Relaxed structures from a DFT study of a Si vacancy near the interface of Si2N2O on Si(001)

They can include metastable forms and reference structures, such as a clean host or a free molecule. Learned potentials proposed many of the starting structures, and made any amorphous part.

A periodic cell (H8N50O25Si160, charge -1, net moment 1 μB), relaxed in r2SCAN:
243
Lattice="11.5491 0 0 0 11.5491 0 -0.0578 0.2343 28.0609" pbc="T T T"
O 7.339 7.465 0.077
N 11.329 0.221 0.153
N 3.506 3.318 0.352
Si 9.498 3.903 0.723
Si 6.541 11.483 0.666
Si 1.385 0.322 0.883
Si 5.104 3.686 0.928
Si 5.884 7.618 0.857
Si 1.373 7.751 0.905
Si 9.704 0.09 0.977
Si 10.484 7.791 1
Si 2.079 4.008 1.136
Si 1.91 9.796 2.036
Si 5.834 1.806 2.122
Si 9.638 5.854 2.1
Si 5.973 9.635 2.094
Si 5.601 5.698 2.199
Si 9.541 2.051 2.257
Si 9.77 9.667 2.253
Si 1.686 2.07 2.413
Si 1.94 5.965 2.369
Si 3.913 9.748 3.384
Si 3.824 1.909 3.501
Si 7.665 5.798 3.478
Si 7.65 1.983 3.618
Si 11.497 5.763 3.617
Si 7.8 9.608 3.576
Si 0.109 9.738 3.621
Si 3.843 5.916 3.705
Si 11.38 2.029 3.754
Si 3.862 3.871 4.897
Si 7.713 3.926 4.95
Si 7.71 7.699 4.937
Si 0.012 7.759 4.935
Si 3.89 7.887 4.93
Si 3.853 11.582 4.9
Si 7.727 11.567 4.934
Si -0.009 0.061 5.028
Si 11.51 3.932 5.071
Si 1.955 0.055 6.318
Si 1.959 3.883 6.306
Si 5.771 3.925 6.291
Si 9.638 7.746 6.327
Si 1.953 7.781 6.297
Si 5.793 7.796 6.323
Si 5.783 11.596 6.279
Si 9.604 3.923 6.401
Si 9.615 11.577 6.365
Si 5.792 1.986 7.648
Si 1.978 5.824 7.643
Si 1.961 1.976 7.683
Si 9.647 1.959 7.725
Si 5.768 5.841 7.674
Si 9.656 5.853 7.744
Si 1.94 9.689 7.694
Si 5.79 9.714 7.697
Si 9.632 9.665 7.735
Si 3.875 1.989 9.04
Si 7.7 1.984 9.045
Si 0.057 1.941 9.077
Si 0.087 5.844 9.064
Si 3.853 5.826 9.058
Si 7.697 5.828 9.052
Si 0.043 9.68 9.089
Si 3.866 9.704 9.073
Si 7.696 9.71 9.082
Si 3.852 0.102 10.443
Si 7.714 0.097 10.45
Si 0.021 3.892 10.404
Si 3.836 3.893 10.431
Si 7.686 3.89 10.431
Si 3.853 7.754 10.405
Si 7.715 7.758 10.39
Si 0.166 7.768 10.465
Si 0.126 11.581 10.499
Si 5.778 7.702 11.729
Si 9.697 7.733 11.66
Si 5.763 0.112 11.808
Si 1.902 3.899 11.812
Si 5.75 3.865 11.805
Si 9.638 3.883 11.772
Si 9.686 11.634 11.755
Si 2.085 7.905 11.953
Si 2.051 11.561 11.979
Si 5.802 9.65 12.981
Si 9.798 9.649 12.981
Si 5.749 5.793 13.133
Si 1.949 5.859 13.115
Si 9.602 5.851 13.062
Si 9.675 1.972 13.189
Si 1.9 2.014 13.259
Si 5.714 2.002 13.275
Si 2.513 9.774 13.663
Si 7.776 9.528 14.182
Si 0.203 9.827 14.322
Si 11.514 5.991 14.391
Si 7.739 1.922 14.523
Si 3.84 5.803 14.524
Si 7.693 5.762 14.458
Si -0.023 2.032 14.701
Si 3.759 1.992 14.715
Si 3.605 7.927 15.457
Si 3.556 11.312 15.571
Si 7.596 11.343 15.576
Si 7.541 7.742 15.697
Si 11.481 7.995 15.68
Si -0.002 4.185 15.846
Si 7.825 3.875 15.893
Si 11.374 11.479 15.944
Si 3.796 4.007 16.076
Si 5.653 10.68 16.703
Si 5.496 8.179 16.889
Si 9.492 8.201 16.884
Si 1.833 7.852 17.039
Si 9.3 11.105 17.143
Si 5.872 3.673 17.177
Si 1.771 11.092 17.207
Si 9.733 4.404 17.319
Si 1.797 4.644 17.314
O 9.268 1.01 17.963
N 1.683 6.297 18.019
N 1.888 9.44 17.954
N 9.055 9.573 18.035
N 6.046 2.192 18.217
H 10.083 3.345 18.292
O 5.22 7.252 18.293
Si 9.736 6.569 18.441
O 1.482 3.506 18.483
Si 6.088 0.478 18.615
N 1.93 0.652 18.555
N 6.266 4.694 18.584
N 8.226 7.128 19.082
Si 5.435 5.993 19.332
Si 8.804 1.451 19.437
Si 1.708 2.192 19.386
Si 8.259 8.827 19.449
Si 6.598 3.263 19.461
N 4.824 11.189 19.541
N 10.993 7.047 19.617
Si 3.291 0.331 19.668
Si 1.086 6.553 19.654
Si 1.632 9.451 19.652
N 7.448 0.458 19.797
N 8.197 3.007 19.926
H 7.882 6.646 19.906
O 6.776 9.365 19.904
N 3.345 2.035 19.951
N 4.06 5.134 19.952
O 0.055 9.659 20.009
N 2.074 7.908 20.322
O 10.073 1.163 20.412
Si 4.082 3.411 20.623
N 2.495 10.628 20.584
Si 10.818 8.402 20.691
Si 5.47 10.006 20.698
O 5.675 3.124 20.808
N 1.297 5.314 20.769
O 6.194 6.495 20.754
N 0.775 2.477 20.909
N 9.198 8.784 20.915
Si 2.963 5.47 21.21
N 4.687 8.595 21.407
Si 7.453 0.324 21.524
Si 10.808 2.06 21.551
Si 8.393 3.258 21.636
O 10.005 3.489 21.751
Si 1.308 3.895 21.756
N 3.025 3.874 21.844
Si 3.04 8.125 21.783
N 5.985 11.133 21.94
H 7.655 4.431 22.087
Si 5.868 7.447 22.055
O 11.493 8.194 22.163
Si 2.393 10.771 22.257
N 8.664 10.969 22.305
N 7.996 1.759 22.436
N 3.03 6.574 22.492
Si 8.65 9.285 22.45
N 7.138 8.455 22.711
O 3.582 11.708 22.735
O 1.043 11.416 22.82
N 2.556 9.25 22.968
Si 5.113 0.313 23.191
N 10.714 1.415 23.178
Si 9.094 0.711 23.366
N 5.142 2.026 23.353
H 6.017 2.532 23.357
N 0.779 4.25 23.419
N 5.362 6.374 23.429
H 6.765 8.762 23.611
Si 11.074 8.074 23.724
O 7.93 6.053 23.841
Si 0.778 1.083 23.859
N 2.173 2.117 23.939
N 10.514 6.495 23.924
N 9.703 9.124 23.891
Si 3.754 5.965 23.961
Si 3.85 2.595 24.273
N 3.475 4.306 24.415
Si 11.298 5.097 24.41
Si 1.869 3.67 24.649
Si 6.506 5.971 24.584
Si 2.175 9.356 24.626
Si 9.189 5.938 24.805
N 0.855 8.215 24.832
N 5.41 11.355 24.792
H 1.765 10.694 24.936
N 8.505 11.575 24.882
N 9.853 4.351 25.009
H 5.24 10.405 25.097
O 6.535 4.482 25.228
Si 9.186 10.041 25.256
O 0.54 0.716 25.425
N 3.193 6.78 25.385
O 6.415 7.132 25.735
O 3.439 9.29 25.723
N 4.115 2.067 25.945
N 0.656 5.527 25.859
Si 1.494 6.98 25.857
Si 5.413 0.972 26.05
N 6.855 1.96 26.13
O 8.062 9.199 26.096
O 8.892 6.687 26.219
N 9.784 1.741 26.318
N 1.628 3.238 26.324
O 10.394 10.492 26.263
Si 8.249 0.983 26.353
Si 9.751 3.435 26.442
Si 10.965 0.476 26.529
Si 6.868 3.627 26.594
Si 7.679 7.71 26.579
Si 3.539 7.934 26.633
Si 2.939 2.428 27.13
Si 0.794 4.417 27.249
N 8.363 3.883 27.367
N 1.978 7.66 27.378
O 5.448 11.664 27.448
O 5.776 4.23 27.582
H 10.017 8.156 27.649
N 10.783 3.982 27.689
O 4.699 8.004 27.725
O 2.402 1.007 27.772
N 8.141 0.286 27.993

A periodic cell (H8N50O25Si160, charge +2), relaxed in HSE06:
243
Lattice="11.5491 0 0 0 11.5491 0 -0.0578 0.2343 28.0609" pbc="T T T"
O 7.346 7.478 0.102
N 11.326 0.231 0.171
N 3.505 3.322 0.374
Si 9.5 3.915 0.721
Si 6.547 11.494 0.671
Si 1.379 0.33 0.89
Si 5.1 3.693 0.933
Si 5.886 7.63 0.861
Si 1.361 7.76 0.908
Si 9.704 0.104 0.979
Si 10.477 7.806 1.002
Si 2.082 4.018 1.142
Si 1.895 9.804 2.032
Si 5.821 1.807 2.112
Si 9.624 5.87 2.083
Si 5.964 9.648 2.089
Si 9.533 2.065 2.247
Si 5.587 5.71 2.187
Si 9.759 9.68 2.247
Si 1.676 2.083 2.408
Si 1.925 5.979 2.364
Si 7.646 5.814 3.439
Si 3.9 9.759 3.362
Si 3.812 1.913 3.474
Si 7.633 1.991 3.586
Si 11.476 5.771 3.588
Si 7.788 9.62 3.558
Si 0.095 9.747 3.606
Si 11.364 2.041 3.735
Si 3.83 5.929 3.686
Si 3.833 0.043 4.87
Si 3.84 3.877 4.852
Si 7.678 3.94 4.885
Si 7.686 7.704 4.898
Si -0.009 7.763 4.898
Si 3.871 7.902 4.898
Si 7.704 11.581 4.897
Si 11.518 0.074 4.998
Si 11.485 3.946 5.036
Si 5.763 0.06 6.236
Si 5.749 3.94 6.23
Si 1.929 7.785 6.248
Si 1.931 0.069 6.276
Si 1.937 3.894 6.251
Si 9.55 3.936 6.318
Si 9.612 7.749 6.27
Si 5.774 7.805 6.28
Si 9.585 11.595 6.317
Si 1.928 1.996 7.625
Si 5.771 2.011 7.581
Si 9.591 1.997 7.645
Si 1.949 5.828 7.584
Si 5.742 5.844 7.613
Si 1.905 9.696 7.629
Si 5.769 9.726 7.641
Si 9.599 5.84 7.662
Si 9.586 9.675 7.657
Si 0.022 5.809 8.949
Si -0.006 2.002 8.975
Si 3.856 2.025 8.956
Si 7.663 2.011 8.989
Si 3.829 5.827 8.985
Si 7.663 5.846 8.991
Si -0.012 9.68 8.989
Si 3.834 9.707 8.988
Si 7.669 9.708 9.021
Si 3.843 0.127 10.315
Si 11.526 0.088 10.324
Si 0.007 7.72 10.295
Si 3.83 7.757 10.311
Si 7.662 7.762 10.333
Si 7.702 0.115 10.362
Si -0.008 3.905 10.363
Si 3.823 3.905 10.37
Si 7.699 3.912 10.372
Si 9.625 7.724 11.616
Si 1.927 0.14 11.677
Si 9.632 0.097 11.716
Si 5.741 3.933 11.734
Si 5.735 7.712 11.668
Si 1.917 7.76 11.662
Si 5.739 11.624 11.702
Si 1.913 3.942 11.78
Si 9.629 3.905 11.752
Si 9.642 9.646 12.932
Si 1.88 9.735 12.929
Si 6.01 2.001 13.008
Si 5.748 9.65 12.954
Si 1.708 2.009 13.102
Si 9.706 1.985 13.145
Si 5.76 5.833 13.108
Si 1.905 5.897 13.106
Si 9.581 5.867 13.051
Si 7.695 9.526 14.199
Si 3.791 9.666 14.236
Si 0 9.828 14.282
Si 11.488 6.001 14.391
Si 3.844 5.827 14.474
Si 7.684 5.776 14.458
Si 7.779 1.943 14.561
Si -0.004 2.06 14.751
Si 7.693 11.351 15.577
Si 7.62 7.743 15.73
Si -0.031 8.004 15.672
Si 3.759 7.824 15.763
Si 7.811 3.909 15.91
Si 0.003 4.222 15.873
Si 11.436 11.489 15.943
Si 3.827 11.017 16.073
Si 3.808 4.232 16.19
Si 9.557 8.227 16.932
Si 5.962 10.644 16.961
Si 1.808 7.874 17.123
Si 5.675 8.131 17.076
Si 9.369 11.12 17.189
Si 5.898 3.657 17.251
Si 9.722 4.435 17.331
Si 1.76 11.082 17.329
Si 1.775 4.695 17.378
O 9.277 1.002 18.012
N 1.845 9.437 18.021
N 1.643 6.338 18.066
N 9.097 9.596 18.054
N 6.08 2.185 18.264
H 10.049 3.344 18.268
O 5.324 7.224 18.416
O 1.502 3.505 18.484
Si 9.766 6.594 18.495
N 1.932 0.664 18.613
N 6.313 4.676 18.637
Si 6.154 0.499 18.768
N 8.248 7.172 19.085
Si 1.728 2.219 19.44
Si 5.501 5.955 19.445
Si 8.852 1.455 19.505
Si 6.645 3.248 19.522
Si 8.291 8.86 19.497
N 4.849 11.208 19.605
Si 3.31 0.343 19.736
Si 1.094 6.569 19.736
N 10.998 7.044 19.682
Si 1.631 9.452 19.739
N 7.495 0.484 19.892
H 7.878 6.693 19.901
O 6.804 9.399 19.919
N 3.371 2.051 19.966
N 8.248 3.014 19.968
N 4.106 5.12 20.004
O 0.055 9.656 20.058
O 10.133 1.164 20.444
N 2.091 7.913 20.372
N 2.51 10.632 20.623
Si 4.118 3.405 20.679
O 5.708 3.105 20.848
N 1.342 5.304 20.794
O 6.267 6.476 20.832
Si 10.823 8.405 20.755
Si 5.512 10.012 20.77
N 0.807 2.489 20.939
N 9.206 8.794 20.958
Si 2.999 5.467 21.256
N 4.724 8.588 21.435
Si 7.493 0.34 21.613
Si 10.846 2.062 21.6
Si 8.439 3.264 21.69
O 10.049 3.491 21.778
Si 1.34 3.892 21.809
Si 3.078 8.132 21.831
N 3.057 3.873 21.886
N 6.02 11.146 21.994
H 7.697 4.44 22.121
Si 5.901 7.447 22.121
O -0.042 8.195 22.208
Si 2.42 10.781 22.306
N 8.709 10.98 22.352
N 8.046 1.771 22.492
N 3.065 6.579 22.521
Si 8.67 9.298 22.506
O 3.613 0.19 22.712
N 7.149 8.488 22.749
O 1.076 11.434 22.855
N 2.593 9.26 23.006
Si 5.126 0.336 23.232
N 10.753 1.422 23.217
Si 9.142 0.719 23.421
N 5.16 2.045 23.393
N 0.795 4.255 23.441
H 6.039 2.538 23.456
N 5.38 6.386 23.472
H 6.755 8.832 23.624
Si 11.084 8.076 23.771
Si 0.812 1.095 23.902
O 7.943 6.061 23.868
N 9.719 9.127 23.929
N 2.19 2.141 23.967
Si 3.775 5.975 24.003
N 10.525 6.5 23.958
Si 3.861 2.612 24.313
Si 11.307 5.099 24.427
N 3.485 4.322 24.45
Si 6.527 5.978 24.624
Si 1.879 3.696 24.693
Si 2.182 9.357 24.664
Si 9.199 5.942 24.836
N 5.398 11.362 24.823
N 0.869 8.213 24.858
N 8.522 11.578 24.914
N 9.867 4.357 25.026
H 1.755 10.694 24.951
H 5.195 10.422 25.133
O 6.551 4.487 25.251
Si 9.199 10.045 25.295
N 3.206 6.803 25.406
O 0.561 0.715 25.457
O 6.431 7.135 25.77
O 3.435 9.308 25.762
N 0.701 5.505 25.856
Si 1.513 6.976 25.874
N 4.124 2.081 25.976
Si 5.417 0.984 26.074
N 6.863 1.963 26.148
O 8.078 9.201 26.125
O 8.903 6.688 26.247
N 9.793 1.745 26.331
O 10.408 10.498 26.29
Si 8.257 0.992 26.377
N 1.633 3.228 26.352
Si 10.973 0.482 26.547
Si 9.761 3.438 26.454
Si 6.878 3.627 26.612
Si 7.694 7.715 26.607
Si 3.54 7.949 26.66
Si 2.942 2.426 27.156
Si 0.801 4.412 27.261
N 8.373 3.882 27.378
N 1.98 7.656 27.396
O 5.452 11.671 27.464
O 5.791 4.228 27.602
N 10.789 3.995 27.699
O 4.701 8.016 27.743
H 10.016 8.171 27.652
O 2.411 1.007 27.799
N 8.143 0.297 28.01

A periodic cell (H8N50O25Si160, charge +1, net moment 1 μB), relaxed in HSE06:
243
Lattice="11.5491 0 0 0 11.5491 0 -0.0578 0.2343 28.0609" pbc="T T T"
O 7.346 7.477 0.102
N 11.327 0.226 0.172
N 3.506 3.317 0.376
Si 9.504 3.908 0.726
Si 6.547 11.491 0.674
Si 1.381 0.325 0.892
Si 5.102 3.687 0.939
Si 5.886 7.625 0.863
Si 1.364 7.755 0.913
Si 9.705 0.097 0.981
Si 10.479 7.798 1.01
Si 2.083 4.011 1.146
Si 1.896 9.798 2.037
Si 5.822 1.801 2.119
Si 9.627 5.86 2.091
Si 5.965 9.642 2.092
Si 5.588 5.704 2.19
Si 9.535 2.056 2.252
Si 9.76 9.673 2.252
Si 1.678 2.075 2.413
Si 1.928 5.97 2.367
Si 7.646 5.802 3.446
Si 3.901 9.749 3.37
Si 3.813 1.903 3.483
Si 7.635 1.98 3.594
Si 11.481 5.76 3.595
Si 7.789 9.608 3.564
Si 0.096 9.737 3.612
Si 11.366 2.03 3.742
Si 3.831 5.919 3.692
Si 3.841 3.867 4.862
Si 7.679 3.928 4.895
Si 7.687 7.692 4.904
Si -0.007 7.75 4.904
Si 3.872 7.89 4.907
Si 3.834 11.581 4.88
Si 7.705 11.569 4.905
Si 11.519 0.063 5.007
Si 11.485 3.934 5.045
Si 5.75 3.925 6.242
Si 5.765 11.595 6.247
Si 1.932 0.055 6.287
Si 1.937 3.88 6.262
Si 9.551 3.922 6.33
Si 9.614 7.731 6.277
Si 1.93 7.771 6.259
Si 5.775 7.79 6.289
Si 9.585 11.579 6.327
Si 1.93 1.981 7.638
Si 5.773 1.996 7.596
Si 1.949 5.813 7.598
Si 5.744 5.829 7.626
Si 1.906 9.681 7.642
Si 9.588 1.981 7.656
Si 9.595 5.826 7.676
Si 5.772 9.708 7.652
Si 9.585 9.652 7.662
Si -0.008 1.984 8.984
Si 3.856 2.007 8.973
Si 7.666 1.992 9.005
Si 0.021 5.791 8.964
Si 3.831 5.808 8.999
Si 7.662 5.821 9.012
Si -0.015 9.662 8.999
Si 3.836 9.69 9.001
Si 7.675 9.689 9.031
Si 3.856 0.105 10.331
Si 0.007 7.704 10.31
Si 3.833 7.738 10.323
Si 7.655 7.743 10.349
Si 11.519 11.618 10.334
Si 7.693 0.088 10.372
Si -0.011 3.884 10.377
Si 3.834 3.888 10.39
Si 7.678 3.89 10.398
Si 9.621 7.711 11.629
Si 1.927 0.108 11.677
Si 1.92 7.739 11.677
Si 5.73 7.69 11.694
Si 5.754 11.617 11.72
Si 9.624 11.634 11.726
Si 1.915 3.919 11.79
Si 5.739 3.87 11.776
Si 9.622 3.889 11.761
Si 9.633 9.636 12.943
Si 1.896 9.713 12.946
Si 5.722 9.639 12.965
Si 5.838 1.946 13.127
Si 1.705 1.97 13.102
Si 5.748 5.794 13.117
Si 1.913 5.872 13.119
Si 9.578 5.852 13.063
Si 9.685 1.974 13.16
Si 7.68 9.522 14.204
Si 3.787 9.68 14.29
Si 0 9.82 14.28
Si 11.491 5.992 14.398
Si 7.742 1.926 14.547
Si 3.842 5.8 14.499
Si 7.676 5.764 14.467
Si -0.005 2.046 14.756
Si 7.681 11.348 15.588
Si 7.611 7.736 15.734
Si 3.765 7.809 15.741
Si -0.024 8.001 15.678
Si 7.805 3.889 15.909
Si 0.018 4.216 15.883
Si 11.441 11.478 15.948
Si 3.825 11.27 15.955
Si 3.791 4.182 16.208
Si 9.555 8.221 16.926
Si 5.901 10.665 16.925
Si 1.833 7.887 17.114
Si 5.663 8.148 17.068
Si 9.368 11.114 17.182
Si 5.888 3.663 17.251
Si 9.723 4.426 17.326
Si 1.805 11.11 17.295
Si 1.797 4.706 17.389
O 9.286 0.996 18.013
N 1.885 9.46 18.006
N 1.65 6.353 18.07
N 9.1 9.59 18.055
N 6.08 2.191 18.271
H 10.051 3.345 18.276
O 5.327 7.24 18.422
O 1.5 3.522 18.504
Si 9.767 6.59 18.49
N 1.937 0.673 18.613
N 6.316 4.682 18.641
Si 6.154 0.499 18.748
N 8.253 7.167 19.093
Si 1.733 2.224 19.436
Si 5.504 5.965 19.437
Si 8.853 1.454 19.499
Si 6.645 3.253 19.522
Si 8.294 8.858 19.489
N 4.853 11.215 19.607
Si 3.315 0.351 19.728
Si 1.097 6.58 19.728
N 10.999 7.048 19.68
Si 1.645 9.466 19.718
N 7.496 0.482 19.885
H 7.888 6.689 19.911
O 6.808 9.399 19.924
N 3.374 2.057 19.973
N 8.248 3.012 19.969
N 4.109 5.13 20.005
O 0.066 9.66 20.043
O 10.13 1.169 20.448
N 2.095 7.925 20.368
N 2.517 10.64 20.622
Si 4.12 3.415 20.676
Si 10.83 8.413 20.743
N 1.342 5.318 20.798
O 6.265 6.48 20.834
Si 5.513 10.018 20.761
N 0.809 2.495 20.943
O 5.711 3.115 20.854
N 9.213 8.804 20.952
Si 3 5.476 21.252
N 4.727 8.597 21.438
Si 7.493 0.343 21.605
Si 10.847 2.068 21.598
Si 8.439 3.264 21.686
O 10.048 3.494 21.784
Si 1.341 3.903 21.803
Si 3.079 8.14 21.825
N 3.058 3.883 21.885
N 6.023 11.147 21.994
H 7.698 4.44 22.121
Si 5.902 7.453 22.116
O -0.041 8.203 22.203
Si 2.422 10.785 22.302
N 8.708 10.983 22.352
N 8.044 1.773 22.492
N 3.067 6.587 22.52
Si 8.673 9.3 22.498
N 7.156 8.485 22.75
O 3.614 11.737 22.73
O 1.079 11.437 22.855
N 2.592 9.264 23.004
Si 5.131 0.334 23.232
N 10.753 1.425 23.217
Si 9.14 0.722 23.417
N 5.165 2.043 23.397
H 6.041 2.542 23.438
N 0.799 4.261 23.443
N 5.382 6.391 23.473
H 6.766 8.828 23.627
Si 11.086 8.078 23.764
Si 0.812 1.097 23.899
O 7.944 6.058 23.87
N 9.721 9.129 23.926
N 2.193 2.142 23.969
Si 3.776 5.979 23.999
N 10.527 6.502 23.958
Si 3.864 2.613 24.312
Si 11.311 5.101 24.43
N 3.489 4.324 24.45
Si 6.528 5.98 24.624
Si 1.884 3.696 24.689
Si 2.182 9.358 24.66
Si 9.202 5.944 24.836
N 5.406 11.362 24.825
N 0.87 8.213 24.856
N 8.525 11.58 24.914
N 9.87 4.359 25.029
H 1.753 10.693 24.956
H 5.197 10.423 25.135
O 6.551 4.49 25.257
Si 9.202 10.046 25.291
N 3.206 6.802 25.406
O 0.562 0.719 25.457
O 6.435 7.137 25.77
O 3.437 9.308 25.76
N 0.696 5.511 25.864
Si 1.512 6.979 25.874
N 4.125 2.08 25.976
Si 5.42 0.985 26.075
O 8.083 9.201 26.125
N 6.865 1.964 26.15
O 8.905 6.689 26.248
N 9.795 1.746 26.334
N 1.636 3.233 26.35
O 10.411 10.498 26.287
Si 8.259 0.99 26.378
Si 10.974 0.482 26.547
Si 9.763 3.439 26.456
Si 6.88 3.627 26.615
Si 7.697 7.716 26.608
Si 3.54 7.949 26.659
Si 2.942 2.426 27.155
Si 0.803 4.413 27.264
N 8.376 3.882 27.38
N 1.981 7.659 27.397
O 5.453 11.672 27.466
O 5.793 4.223 27.607
N 10.791 3.991 27.702
O 4.702 8.013 27.742
H 10.018 8.161 27.659
O 2.408 1.006 27.797
N 8.144 0.294 28.011

A periodic cell (H8N50O25Si160), relaxed in HSE06:
243
Lattice="11.5491 0 0 0 11.5491 0 -0.0578 0.2343 28.0609" pbc="T T T"
O 7.345 7.479 0.101
N 11.327 0.228 0.169
N 3.506 3.322 0.372
Si 9.504 3.909 0.728
Si 6.544 11.496 0.676
Si 1.38 0.329 0.893
Si 5.101 3.691 0.94
Si 5.884 7.629 0.863
Si 1.362 7.759 0.912
Si 9.704 0.101 0.981
Si 10.478 7.802 1.009
Si 2.082 4.015 1.145
Si 1.895 9.803 2.037
Si 5.821 1.806 2.122
Si 9.626 5.864 2.09
Si 5.962 9.648 2.091
Si 5.585 5.708 2.19
Si 9.534 2.059 2.253
Si 9.758 9.678 2.251
Si 1.676 2.079 2.413
Si 1.926 5.974 2.367
Si 7.645 5.809 3.446
Si 3.899 9.757 3.372
Si 3.811 1.911 3.487
Si 7.634 1.988 3.596
Si 11.479 5.767 3.596
Si 7.785 9.617 3.562
Si 0.095 9.745 3.612
Si 11.365 2.038 3.744
Si 3.829 5.926 3.693
Si 3.838 3.876 4.866
Si 7.677 3.936 4.897
Si 7.684 7.701 4.901
Si -0.01 7.76 4.904
Si 3.87 7.898 4.909
Si 3.832 11.588 4.884
Si 7.703 11.576 4.906
Si 11.517 0.07 5.01
Si 11.483 3.942 5.048
Si 5.749 3.934 6.246
Si 1.929 0.065 6.291
Si 5.763 0.056 6.25
Si 1.935 3.89 6.267
Si 9.548 3.934 6.334
Si 9.608 7.745 6.274
Si 1.926 7.782 6.26
Si 5.775 7.8 6.289
Si 9.582 11.589 6.329
Si 1.928 1.991 7.644
Si 5.769 2.005 7.601
Si 1.944 5.826 7.6
Si 5.743 5.841 7.628
Si 1.901 9.69 7.646
Si 9.587 1.99 7.658
Si 9.591 5.845 7.673
Si 5.771 9.717 7.655
Si 9.585 9.662 7.665
Si -0.013 1.996 8.988
Si 3.854 2.018 8.981
Si 7.665 2 9.007
Si 0.012 5.808 8.964
Si 3.829 5.82 8.999
Si 7.66 5.832 9.016
Si -0.018 9.683 9.007
Si 3.834 9.702 9.002
Si 7.674 9.702 9.036
Si 3.847 0.111 10.338
Si 0.01 7.721 10.315
Si 3.831 7.75 10.325
Si -0.012 11.634 10.348
Si 7.691 0.099 10.381
Si -0.01 3.906 10.372
Si 3.823 3.907 10.391
Si 7.675 3.9 10.4
Si 7.652 7.755 10.356
Si 9.622 7.722 11.634
Si 9.629 0.1 11.727
Si 1.929 0.164 11.699
Si 5.725 7.706 11.703
Si 1.923 7.768 11.688
Si 5.749 11.634 11.723
Si 1.895 3.92 11.778
Si 5.735 3.871 11.768
Si 9.623 3.888 11.759
Si 9.637 9.649 12.946
Si 1.917 9.753 12.95
Si 5.71 9.657 12.978
Si 5.759 1.96 13.144
Si 5.745 5.795 13.111
Si 1.915 5.879 13.102
Si 9.582 5.852 13.057
Si 1.898 2.021 13.171
Si 9.686 1.978 13.179
Si 7.679 9.528 14.203
Si 3.788 9.711 14.329
Si 0.012 9.832 14.277
Si 11.497 5.994 14.393
Si 7.713 1.921 14.523
Si 3.838 5.799 14.495
Si 7.678 5.764 14.457
Si 0.037 2.05 14.704
Si 7.665 11.349 15.594
Si 7.612 7.731 15.726
Si 3.773 7.809 15.73
Si -0.016 8.006 15.668
Si 7.8 3.88 15.893
Si 0.022 4.201 15.865
Si 11.461 11.496 15.941
Si 3.848 11.342 15.976
Si 3.781 4.165 16.189
Si 9.561 8.225 16.913
Si 5.888 10.634 16.932
Si 1.842 7.882 17.107
Si 5.67 8.138 17.063
Si 5.884 3.654 17.238
Si 9.376 11.12 17.165
Si 9.725 4.424 17.305
Si 1.834 11.1 17.281
Si 1.793 4.697 17.376
O 9.29 0.996 18.012
N 1.883 9.447 18.008
N 9.106 9.593 18.049
N 1.652 6.345 18.066
N 6.081 2.18 18.266
H 10.042 3.353 18.27
O 5.33 7.234 18.426
O 1.499 3.518 18.503
Si 9.767 6.59 18.472
N 1.935 0.662 18.618
N 6.309 4.671 18.636
Si 6.158 0.483 18.735
N 8.256 7.168 19.087
Si 1.732 2.215 19.427
Si 5.505 5.957 19.431
Si 8.851 1.449 19.494
Si 6.64 3.242 19.513
Si 8.298 8.86 19.477
N 4.855 11.213 19.612
Si 3.315 0.346 19.723
Si 1.097 6.575 19.717
N 10.999 7.045 19.674
Si 1.646 9.46 19.712
N 7.497 0.477 19.885
H 7.895 6.69 19.905
O 6.814 9.394 19.934
N 3.371 2.053 19.976
N 8.244 3.006 19.968
N 4.109 5.126 20.007
O 0.071 9.659 20.054
N 2.094 7.919 20.368
O 10.124 1.166 20.452
N 2.523 10.631 20.623
Si 4.118 3.412 20.672
Si 10.832 8.407 20.736
N 1.34 5.317 20.797
O 6.265 6.471 20.834
Si 5.513 10.015 20.757
N 0.807 2.493 20.942
O 5.708 3.109 20.851
N 9.216 8.802 20.946
Si 2.998 5.473 21.249
N 4.727 8.593 21.439
Si 7.492 0.339 21.601
Si 10.845 2.067 21.595
Si 8.434 3.259 21.681
O 10.043 3.492 21.786
Si 1.34 3.901 21.797
Si 3.077 8.136 21.819
N 3.056 3.88 21.885
N 6.023 11.141 21.998
H 7.693 4.433 22.122
Si 5.903 7.449 22.109
O -0.045 8.192 22.201
Si 2.422 10.779 22.298
N 8.707 10.98 22.351
N 8.04 1.77 22.493
N 3.066 6.584 22.519
Si 8.674 9.297 22.489
N 7.16 8.478 22.748
O 3.612 11.726 22.746
O 1.079 11.432 22.853
N 2.588 9.258 23.002
Si 5.132 0.328 23.233
N 10.752 1.423 23.216
Si 9.138 0.72 23.413
N 5.165 2.038 23.398
H 6.04 2.539 23.423
N 0.798 4.26 23.443
N 5.381 6.389 23.473
H 6.767 8.826 23.621
Si 11.085 8.075 23.76
Si 0.811 1.094 23.895
O 7.945 6.054 23.873
N 9.722 9.127 23.923
N 2.192 2.137 23.968
Si 3.775 5.977 23.995
N 10.525 6.499 23.96
Si 3.864 2.611 24.308
N 3.489 4.321 24.449
Si 11.311 5.099 24.431
Si 6.527 5.979 24.623
Si 1.884 3.691 24.683
Si 2.18 9.355 24.655
Si 9.202 5.94 24.837
N 5.409 11.361 24.828
N 0.868 8.211 24.854
N 8.525 11.578 24.913
N 9.87 4.356 25.03
H 1.749 10.687 24.955
H 5.19 10.425 25.141
O 6.55 4.49 25.259
Si 9.203 10.044 25.287
N 3.204 6.798 25.406
O 0.561 0.718 25.454
O 6.436 7.136 25.769
O 3.436 9.305 25.755
N 0.689 5.514 25.868
Si 1.51 6.979 25.874
N 4.124 2.081 25.974
Si 5.42 0.987 26.073
N 6.866 1.964 26.149
O 8.085 9.199 26.123
O 8.904 6.686 26.249
N 9.793 1.744 26.333
N 1.635 3.235 26.347
O 10.411 10.497 26.285
Si 8.258 0.989 26.376
Si 10.974 0.481 26.545
Si 9.763 3.437 26.458
Si 6.881 3.627 26.615
Si 7.697 7.715 26.608
Si 3.538 7.948 26.656
Si 2.942 2.43 27.154
Si 0.802 4.414 27.263
N 8.376 3.882 27.38
N 1.98 7.661 27.395
O 5.451 11.678 27.466
O 5.793 4.223 27.608
N 10.792 3.988 27.703
O 4.702 8.014 27.737
H 10.016 8.166 27.658
O 2.406 1.011 27.796
N 8.142 0.296 28.009
